crystal & method & remark & result \\
\hline
step in which adsorbed N$_2$H$_4$ and adsorbed Cl react to give adsorbed NH$_2$NH and adsorbed HCl on Mo(111) & harmonic transition-state theory on RPBE//rev-vdW-DF2 & freeing the products takes more than this barrier; a reactant or product has no intact minimum & log10(k$_f$/s⁻¹) at 200 °C, per site at unit coverages 0.6; log10(k$_f$/s⁻¹) at 300 °C, per site at unit coverages 2.9; log10(k$_f$/s⁻¹) at 400 °C, per site at unit coverages 4.5 \\
BH(AsH$_3$) → B(AsH$_3$) + H (gas phase) & B2GP-PLYP-D3(BJ)//ωB97X-D3(BJ) & not checked against measurements; a ground state's spin is unsure; a species has a lower, rearranged form; the neutral has a lower form & bond cleavage energy at 0 K 3.58 eV \\